First-principles data

| Compound | Symmetry | Theory | Remark | top zone-centre optical mode [cm⁻¹] |
|---|---|---|---|---|
| HfNb2RuN4 | P3m1 | PET-OMat-S (machine-learned potential) | without LO-TO splitting | 619 |